{"compound": "LiMn2SnN", "space_group": "P4/mmm", "method": "PBE", "net moment [μB/atom]": 0.0}
{"compound": "cobalt(II) oxide (CoO)", "space_group": "R-3m, No. 166", "method": "r²SCAN+U", "remark": "the magnetic order is undecided", "net moment [μB/atom]": 1.3}